[r²SCAN] B6 Ba3 F2 O11 (P21), (001) surface plane, terminated by BaO over BO: surface energy per unit area = 0.8 J/m^2
[r²SCAN] BaNbO3 (barium niobium oxide) (P63/mmc), (10-10) surface plane, terminated by a half-occupied layer of Ba2O2 over 2 O (remark: The ionisation energy lies outside the usual range, so it may be wrong): surface energy per unit area = 1.0 J/m^2
[r²SCAN] hexagonal trisodium phosphide (P63/mmc), (10-11) surface plane, terminated by Na over 2 Na: surface energy per unit area = 0.5 J/m^2
[r²SCAN] CaAl2O4 (P21/m), (010) surface, ending in CaAl2O4 over CaAl2O4: surface energy per unit area = 1.1 J/m^2
[r²SCAN] dipotassium fluorophosphate (K2PO3F) (Pnma), (001) surface plane, terminated by O (out of OF) over F (out of OF), K, P, 2 O, K, K, 2 O, P, K, OF, OF and K: surface energy per unit area = 0.4 J/m^2
[r²SCAN] MnCoGa2 intermetallic (P4/mmm), (102) surface plane, terminated by Ga over MnCo: surface energy per unit area = 1.3 J/m^2
[r²SCAN] Ti8C5 (titanium carbide) (R-3m), (0001) surface plane, terminated by a half-occupied layer of C over 4 Ti: surface energy per unit area = 2.6 J/m^2
[r²SCAN] Zr3P (zirconium phosphide) (P42/n), (110) surface plane, terminated by 2 Zr over ZrP: surface energy per unit area = 1.8 J/m^2
[r²SCAN] PtVO4 (platinum vanadium oxide) (I41md), (110) surface plane, terminated by 2 O over PtV: surface energy per unit area = 1.0 J/m^2
[r²SCAN] Co4Pt5 intermetallic (I4/mmm), (110) surface plane, terminated by Co over 2 Pt: surface energy per unit area = 1.9 J/m^2
[r²SCAN+rVV10] Mo1 S4 Se2 W2 (P-6m2), (0001) surface plane, terminated by S over W, S and Se: surface energy per unit area = 0.1 J/m^2
[r²SCAN] AgInTiS3 (silver indium titanium sulfide) (Cmcm), (001) surface plane, terminated by a half-occupied layer of AgInS over S: surface energy per unit area = 0.3 J/m^2